First-principles data

At the DFT (r2SCAN) level, a neutral interstitial hydrogen atom in orthorhombic Sr2Si (24-atom simulation cell) shows a calculated largest gap near EF of 0.808 eV and a calculated E_gap (HOMO-LUMO) of 0.000 eV.
According to HISS+SOC, SrUO4 [R-3m] (remark: doubtful) has an electron effective mass of 4.76 m_0.